First-principles data

We ran transition-state theory on optB88-vdW//r2SCAN+rVV10 (no better than guessing on published processes) on the initial uptake of HfCl4 after the inhibitor p-toluidine (100 Pa; a layer with a one-molecule gap in each cell wherever it stays) on bare W(110) versus amorphous Si$_{3}$N$_{4}$ with 4.3 NH$_{2}$ and 4.3 NH per nm² (precursor at 10 Pa) (remark: r2SCAN+rVV10 missed its lab check on sticking probabilities; first steps on ideal surfaces, not a film's selectivity; one patch of a glass that a learned potential made; the slab has a lower form; this approach missed its lab check on selectivity; uptake on Si3N4 may be too high; uptake on W(110) may be too high) and found that its log10 of the uptake rate on W(110) over that on Si3N4 (150 °C) is 0.0, its log10 of the uptake rate on W(110) over that on Si3N4 (250 °C) is 0.0 and its log10 of the uptake rate on W(110) over that on Si3N4 (350 °C) is 0.0.